Simulation summary

m-hafnium(IV) oxide, Ir interstitial defect, net spin 0 μB at charge +1 and 1 μB at charge 0
functional: DD-r2SCAN
remark: one charge is never the lowest (negative U); the host also self-traps holes; such values missed their lab check
emission width at 0 K (hole capture at charge 0): 0.54 eV

one bismuth atom on free-standing monolayer 1H-WSe2 with oxygen in place of one selenium of the upper face
functional: r2SCAN+rVV10
remark: this method missed its lab check
binding energy (at its deepest site, against the free atom, positive if bound): 0.44 eV
energy relative to the free atom (at the transition state for passing through): 5.85 eV
energy relative to bulk Bi (at its deepest site): 2.10 eV
energy relative to bulk Bi (at the transition state for passing through): 8.40 eV
energy relative to an adatom on the pristine sheet (at its deepest site): -0.15 eV
energy relative to an adatom on the pristine sheet (at the transition state for passing through): 6.14 eV

the reaction SiHCl2* → SiHCl* + Cl* on Ir(111)
functional: rev-vdW-DF2
remark: this method missed its lab check
activation barrier from the adsorbed reactant: 0.28 eV

amorphous TiO2 with 4.1×10¹⁴ OH/cm², reaction Ru(chd)(CO)3 → Ru(chd)(CO)2* + CO (Ru(chd)(CO)3 = tricarbonyl(1,3-cyclohexadiene)ruthenium), 1.46 nm² cell
functional: optB88-vdW//r2SCAN+rVV10
remark: not checked against measurements; one patch of a glass that a learned potential made
reaction energy (from the separated reactants to the adsorbed products): 0.23 eV
reaction energy (from the separated reactants to the separated products): 0.49 eV
desorption energy of the gaseous product: 0.26 eV